Calculated properties

At the r2SCAN ΔSCF level, F on O's site next to Si on Zr's site in monoclinic ZrO2 [P21/c] (charge +1, on the O site with 3 Zr at 2.05 to 2.16 Å, atom: F with 2 Zr at 2.15 to 2.24 Å, 3 O at 2.57 to 2.75 Å and 1 Si at 2.59 Å, part of the defect) (remark: such values missed their lab check, which had only other elements) shows a F 1s XPS chemical shift vs. F on the O site (q = +1) of -1.08 eV, an initial-state contribution to the F 1s core-level shift relative to substitutional F on the O site in charge state +1 of -0.94 eV and a final-state relaxation contribution to the F 1s BE shift (reference: F on the O sublattice at charge +1) of -0.14 eV.
According to r2SCAN, an O atom (bonded to 1 In and 2 Ga; 2.86 Å from the defect) at an O vacancy holding two H (charge +2; as one H on metal and a hydroxyl; the missing O was bonded to 2 In, 1 Ga and 1 Zn; nearest metals Ga at 1.8 Å, In at 2.2 Å, Zn at 2.5 Å, In at 2.5 Å and In at 3.6 Å) in amorphous In-Ga-Zn oxide (In:Ga:Zn = 2:3:1) (remark: not checked against measurements; a learned potential made the glass; without the cell's charged background, about 0.2 eV higher per unit of positive charge; with the core hole its sign may differ) has a ΔEB(O 1s, initial state) with respect to the pristine-film O average of 0.00 eV and a defect-induced initial-state shift in the O 1s binding energy of the same atom of 0.04 eV.
According to binary-encounter-Bethe (BEB) theory on Hartree-Fock orbitals with an ωB97M-V threshold, gaseous TaOF2 (name: difluorooxotantalum) (remark: not checked against measurements; Hartree-Fock's electronic state may differ from DFT's) has a total ionization cross section at an incident electron energy of 70 eV of 6.58 Å², a total ionization cross section at an incident electron energy of 100 eV of 6.91 Å², a total ionization cross section at an incident electron energy of 200 eV of 6.18 Å², a total ionization cross section at an incident electron energy of 500 eV of 4.00 Å² and a total ionization cross section at an incident electron energy of 1000 eV of 2.53 Å².
At the transition-state theory on optB88-vdW//r2SCAN+rVV10 level, butanethiol adsorbed on bare Rh(111) surface (in-plane cell area 0.99 nm²) (remark: not checked against measurements; its electronic state is in doubt; r2SCAN+rVV10's magnetism here may be an artefact) shows an activation energy for molecular desorption from the Arrhenius equation at 250 °C of 1.55 eV, a log10 of the first-order rate constant for molecular desorption in s⁻¹ at 150 °C of -0.4, a log10 of the first-order rate constant for molecular desorption in s⁻¹ at 250 °C of 3.1, a log10 of the first-order rate constant for molecular desorption in s⁻¹ at 350 °C of 5.5 and a log10 of the first-order rate constant for molecular desorption in s⁻¹ at 450 °C of 7.2.